## initially bare Si(100), with buckled dimers (p(2×2)), after adsorbing 3.4 F per nm², removal of one surface atom as SiF(g), 1.18 nm² cell
RPBE//r²SCAN+rVV10 results
remark: not checked against measurements; an upper bound
removal energy (at the easiest site found, with any ligands taken from the surface): 5.23 eV

## Br adsorbed on clean NiAl(110), coverage 8.7 nm⁻², removal of one surface atom as AlBr3(g), 0.92 nm² surface cell
RPBE//r²SCAN+rVV10 results
remark: not checked against measurements; an upper bound
removal energy (at the easiest site found, with any ligands taken from the surface): 0.00 eV

## Ir(111) slab, initially bare, with F surface coverage of 23.6 atoms per square nanometre, removal of one surface atom as IrF4(g), 0.76 nm² surface cell
rev-vdW-DF2//r²SCAN+rVV10 results
remark: not checked against measurements; a rebuilt layer, which a real surface needn't reach; an upper bound
removal energy (at the easiest site found, with any ligands taken from the surface): 0.88 eV

## originally bare MgO(100) in which 0.7 O per nm² were replaced by 2 Br apiece, removal of one surface atom as MgBr2(g), 1.41 nm² surface cell
r²SCAN+rVV10 results
remark: not checked against measurements; an upper bound
removal energy (at the easiest site found, with any ligands taken from the surface): 5.78 eV

## initially bare Cu(111), after adsorbing 9.1 Br per nm², removal of one surface atom as CuBr2(g), 0.66 nm² cell
rev-vdW-DF2//r²SCAN+rVV10 results
remark: not checked against measurements; a rebuilt layer, which a real surface needn't reach; an upper bound
removal energy (at the easiest site found, with any ligands taken from the surface): 0.88 eV

## Al(100) slab, initially bare, with O surface coverage of 6.3 atoms per square nanometre, removal of one surface atom as AlO(g), 1.27 nm² surface cell
RPBE//r²SCAN+rVV10 results
remark: not checked against measurements; a rebuilt layer, which a real surface needn't reach; an upper bound
removal energy (at the easiest site found, with any ligands taken from the surface): 5.55 eV

## restructured amorphous SiO₂ surface bearing free OH groups following uptake of 5.5 HF per nm², removal of one surface atom as SiF4(g), 1.45 nm² surface cell
RPBE//r²SCAN+rVV10 results
remark: not checked against measurements; a rebuilt layer, which a real surface needn't reach; an upper bound; one patch of a glass that a learned potential made
removal energy (at the easiest site found, with any ligands taken from the surface): -0.02 eV

## rearranged fluorinated monoclinic ZrO₂(1̄11) with surface F, after 2-for-1 replacement of oxygen by fluorine (4.5 O replaced per nm²), removal of one surface atom as ZrF4(g), 1.33 nm² surface cell
r²SCAN+rVV10 results
remark: not checked against measurements; a rebuilt layer, which a real surface needn't reach; an upper bound
removal energy (at the easiest site found, with any ligands taken from the surface): 2.71 eV

## H adsorbed on clean RuAl(110), coverage 12.0 nm⁻², removal of one surface atom as RuH(g), 1.00 nm² surface cell
r²SCAN+rVV10 results
remark: not checked against measurements; an upper bound; r2SCAN+rVV10's magnetism here may be an artefact
removal energy (at the easiest site found, with any ligands taken from the surface): 7.23 eV

## initially bare amorphous InGaZnO4, after replacing 1.7 O per nm² by 2 Cl each, removal of one surface atom as GaCl3(g), 1.16 nm² cell
HSE06//r²SCAN+rVV10 results
remark: not checked against measurements; an upper bound; one patch of a glass that a learned potential made
removal energy (at the easiest site found, with any ligands taken from the surface): 4.94 eV

## Ru(0001) slab, initially bare, with Cl surface coverage of 4.0 atoms per square nanometre, removal of one surface atom as Ru(g), 0.76 nm² surface cell
r²SCAN+rVV10 results
remark: not checked against measurements; an upper bound
removal energy (at the easiest site found, with any ligands taken from the surface): 8.25 eV

## hydroxylated (001)-oriented monoclinic HfO₂ with 7.6 bridging OH nm⁻², plus 7.6 adsorbed HF nm⁻², removal of one surface atom as H2O(g), 1.05 nm² surface cell
rev-vdW-DF2//r²SCAN+rVV10 results
remark: not checked against measurements; a rebuilt layer, which a real surface needn't reach; an upper bound
removal energy (at the easiest site found, with any ligands taken from the surface): 0.87 eV

## F adsorbed on clean TiN(100), coverage 5.6 nm⁻², removal of one surface atom as TiF4(g), 0.71 nm² surface cell
RPBE//r²SCAN+rVV10 results
remark: not checked against measurements; an upper bound
removal energy (at the easiest site found, with any ligands taken from the surface): 2.82 eV

## Si₀.₅Ge₀.₅(100) with 19.6 O atoms per nm² adsorbed onto its 2×1 phase of doubly H-occupied dimers (one H on each atom), removal of one surface atom as GeH(g), 1.23 nm² surface cell
RPBE//r²SCAN+rVV10 results
remark: not checked against measurements; a rebuilt layer, which a real surface needn't reach; an upper bound; one random arrangement of the alloy
removal energy (at the easiest site found, with any ligands taken from the surface): 1.48 eV

## Pt(111) slab, initially bare, with O surface coverage of 3.7 atoms per square nanometre, removal of one surface atom as Pt(g), 0.80 nm² surface cell
r²SCAN+rVV10 results
remark: not checked against measurements; an upper bound
removal energy (at the easiest site found, with any ligands taken from the surface): 7.09 eV

## HCl-treated Al₂O₃(0001) (alpha phase, bare before treatment, 7.3 molecules adsorbed per nm²), removal of one surface atom as AlCl3(g), 1.37 nm² surface cell
RPBE//r²SCAN+rVV10 results
remark: not checked against measurements; a rebuilt layer, which a real surface needn't reach; an upper bound
removal energy (at the easiest site found, with any ligands taken from the surface): 0.22 eV

## clean p(2×2)-reconstructed Ge(100) surface with asymmetric (buckled) dimers after uptake of 6.3 F atoms/nm², removal of one surface atom as GeF2(g), 1.28 nm² surface cell
HSE06//r²SCAN+rVV10 results
remark: not checked against measurements; an upper bound
removal energy (at the easiest site found, with any ligands taken from the surface): 2.62 eV

## pristine rutile TiO₂(110) after adsorption of 3.5 HCl/nm², removal of one surface atom as H2O(g), 1.15 nm² surface cell
r²SCAN+rVV10 results
remark: not checked against measurements; a rebuilt layer, which a real surface needn't reach; an upper bound; sensitive to the slab's thickness
removal energy (at the easiest site found, with any ligands taken from the surface): 1.47 eV

## Rh(100) slab, initially bare, with O surface coverage of 20.9 atoms per square nanometre, removal of one surface atom as Rh(g), 1.15 nm² surface cell
RPBE//r²SCAN+rVV10 results
remark: not checked against measurements; a rebuilt layer, which a real surface needn't reach; an upper bound; its electronic state is in doubt; r2SCAN+rVV10's magnetism here may be an artefact; this coverage is unstable against its neighbours, or a lower structure was missed
removal energy (at the easiest site found, with any ligands taken from the surface): 5.16 eV

## rearranged hydroxyl-terminated (OH) hexagonal La₂O₃(0001) slab in which Cl atoms replace 10.0 OH groups per nm², removal of one surface atom as LaCl3(g), 1.20 nm² surface cell
HSE06//r²SCAN+rVV10 results
remark: not checked against measurements; a rebuilt layer, which a real surface needn't reach; an upper bound
removal energy (at the easiest site found, with any ligands taken from the surface): 4.04 eV

## surface-fluorinated rutile SnO₂(110) with F in terminal (4.7 nm⁻²) and bridging (4.7 nm⁻²) sites, plus 2 F in place of each of 4.7 O atoms per nm², removal of one surface atom as SnF4(g), 1.29 nm² surface cell
HSE06//r²SCAN+rVV10 results
remark: not checked against measurements; a rebuilt layer, which a real surface needn't reach; an upper bound; sensitive to the slab's thickness
removal energy (at the easiest site found, with any ligands taken from the surface): 0.75 eV

## originally adsorbate-free β-Si₃N₄(101̄0) following uptake of 9.1 Cl atoms nm⁻², removal of one surface atom as SiCl4(g), 1.32 nm² surface cell
HSE06//r²SCAN+rVV10 results
remark: not checked against measurements; a rebuilt layer, which a real surface needn't reach; an upper bound
removal energy (at the easiest site found, with any ligands taken from the surface): 3.81 eV

## hydroxylated cubic bixbyite In₂O₃(111) (initial bridging OH density 3.4 nm⁻²) at an adsorbed HF coverage of 3.4 nm⁻², removal of one surface atom as H2O(g), 1.78 nm² surface cell
rev-vdW-DF2//r²SCAN+rVV10 results
remark: not checked against measurements; a rebuilt layer, which a real surface needn't reach; an upper bound
removal energy (at the easiest site found, with any ligands taken from the surface): 1.27 eV

## W(110) slab, initially bare, with H surface coverage of 10.6 atoms per square nanometre, removal of one surface atom as W(g), 0.85 nm² surface cell
r²SCAN+rVV10 results
remark: not checked against measurements; an upper bound
removal energy (at the easiest site found, with any ligands taken from the surface): 9.87 eV